First-principles data

r²SCAN gives an O atom (bonded to 3 In and 1 Ga at 1.88 to 2.42 Å) in amorphous indium-gallium oxide (2:1 In:Ga) (undefected host, quenched structure no. 6) (remark: such values missed their lab check; a learned potential made the glass) a ¹⁷O C_Q of 2.36 MHz and an electric-field-gradient (EFG) asymmetry η of 0.31. HSE06 on r2SCAN geometries gives an O atom (bonded to 2 In and 2 Ga; 2.89 Å from the defect) at an O vacancy holding one H (charge +1; as H on metal; the missing O was bonded to 1 In and 2 Ga; nearest metals Ga at 1.7 Å, In at 2.1 Å, Ga at 2.3 Å, Ga at 3.2 Å and Ga at 3.4 Å) in amorphous indium-gallium oxide (1:5 In:Ga) (remark: such values missed their lab check; a learned potential made the glass) a ¹⁷O C_Q of -3.24 MHz. LAK on r2SCAN geometries predicts that an O atom (neighbours Ga at 1.80 Å (which has 4 O), Zn at 1.90 Å (4 O), Zn at 1.97 Å (5 O); 3.32 Å from the defect) at an O vacancy holding one H (charge +1; as H on metal; the missing O was bonded to 1 Ga and 3 Zn; nearest metals Zn at 1.6 Å, Ga at 2.3 Å, Zn at 2.5 Å, Ga at 3.0 Å and Zn at 3.2 Å) in amorphous In-Ga-Zn oxide (In:Ga:Zn = 1:3:6) (remark: such values missed their lab check; a learned potential made the glass) has a ¹⁷O C_Q of 5.12 MHz and an electric-field-gradient (EFG) asymmetry η of 0.14. r²SCAN predicts that an O atom (bonded to 1 In, 1 Ga and 2 Zn at 1.91 to 2.24 Å) in In-Ga-Zn oxide (amorphous, 2:1:2 metal atomic ratio) (undefected host, quenched structure no. 7) (remark: such values missed their lab check; a learned potential made the glass) has a ¹⁷O C_Q of 2.22 MHz and an electric-field-gradient (EFG) asymmetry η of 0.82. r²SCAN gives an O atom (bonded to 2 Ga and 1 Zn; 2.49 Å from the defect) at interstitial H (charge -1; as H on metal; nearest metals Zn at 1.6 Å, Ga at 2.1 Å, Ga at 2.4 Å, Zn at 3.0 Å and Zn at 3.1 Å) in amorphous gallium-zinc oxide (1:1 Ga:Zn) (remark: such values missed their lab check; a learned potential made the glass; usually not the lowest form at this charge) a ¹⁷O C_Q of 4.85 MHz and an electric-field-gradient (EFG) asymmetry η of 0.34. LAK on r2SCAN geometries predicts that an O atom (bonded to 1 In and 3 Zn; to 1 In and 2 Zn without the defect; 2.71 Å from the defect) at interstitial H (charge -1; as a hydroxyl; nearest metals Zn at 2.3 Å, Zn at 2.4 Å, Zn at 2.5 Å, In at 2.5 Å and Zn at 2.8 Å) in In-Ga-Zn oxide (amorphous, 5:1:6 metal atomic ratio) (remark: such values missed their lab check; a learned potential made the glass; it may ionize in a larger cell; metals trap two of the electrons, and in HSE06 such forms are almost never as stable as charge +1) has a ¹⁷O C_Q of -2.43 MHz. r²SCAN predicts that an O atom (bonded to 1 In and 2 Zn; 3.33 Å from the defect) at an O vacancy holding one H (charge -1; as H on metal; the missing O was bonded to 5 Zn; nearest metals Zn at 1.8 Å, Zn at 1.9 Å, Zn at 2.1 Å, Zn at 2.2 Å and Zn at 2.3 Å) in amorphous indium-zinc oxide (1:2 In:Zn) (remark: such values missed their lab check; a learned potential made the glass; it may ionize in a larger cell; metals trap two of the electrons, and in HSE06 such forms are almost never as stable as charge +1) has a ¹⁷O C_Q of 4.80 MHz and an electric-field-gradient (EFG) asymmetry η of 0.37. HSE06 on r2SCAN geometries gives an O atom (bonded to 3 In and 1 Zn at 2.04 to 2.28 Å) in amorphous indium-zinc oxide (5:1 In:Zn) (undefected host, quenched structure no. 6) (remark: such values missed their lab check; a learned potential made the glass) a ¹⁷O C_Q of -3.23 MHz. r²SCAN predicts that an O atom (bonded to 1 In and 3 Zn; 3.88 Å from the defect) at interstitial H (charge -1; as a hydroxyl; nearest metals In at 2.5 Å, In at 2.5 Å, Zn at 2.5 Å, In at 2.6 Å and In at 2.7 Å) in amorphous In-Ga-Zn oxide (In:Ga:Zn = 5:1:3) (remark: such values missed their lab check; a learned potential made the glass; it may ionize in a larger cell; metals trap two of the electrons, and in HSE06 such forms are almost never as stable as charge +1; includes a lasting rearrangement of the glass) has a ¹⁷O C_Q of 4.12 MHz and an electric-field-gradient (EFG) asymmetry η of 0.85. HSE06 on r2SCAN geometries gives an O atom (bonded to 3 Zn; 3.10 Å from the defect) at an O vacancy (charge 0; the missing O was bonded to 1 Ga and 3 Zn; nearest metals Zn at 1.4 Å, Zn at 1.8 Å, Zn at 1.8 Å, Ga at 3.2 Å and Zn at 3.2 Å) in amorphous gallium-zinc oxide (1:2 Ga:Zn) (remark: such values missed their lab check; a learned potential made the glass; includes a lasting rearrangement of the glass) a ¹⁷O C_Q of 4.98 MHz. LAK on r2SCAN geometries gives an O atom (bonded to 2 In and 1 Zn; 2.64 Å from the defect) at an O vacancy (charge +2; the missing O was bonded to 1 In and 3 Zn; nearest metals Zn at 2.2 Å, Zn at 2.2 Å, In at 2.6 Å, Zn at 2.6 Å and Zn at 3.5 Å) in amorphous indium-zinc oxide (1:3 In:Zn) (remark: such values missed their lab check; a learned potential made the glass) a ¹⁷O C_Q of -3.99 MHz. LAK on r2SCAN geometries predicts that an O atom (bonded to 1 In, 1 Ga and 2 Zn; 3.02 Å from the defect) at an O vacancy with one H 2.1 Å away (charge -1; as H on metal; the missing O was bonded to 1 Ga and 2 Zn; the metals nearest to the vacant site are Ga at 1.5 Å, Zn at 1.6 Å, Zn at 1.9 Å, Ga at 3.3 Å and Zn at 3.4 Å) in In-Ga-Zn oxide (amorphous, 1:1:4 metal atomic ratio) (remark: such values missed their lab check; a learned potential made the glass; it may ionize in a larger cell; metals trap two of the electrons, and in HSE06 such forms are almost never as stable as charge +1) has a ¹⁷O C_Q of -1.84 MHz.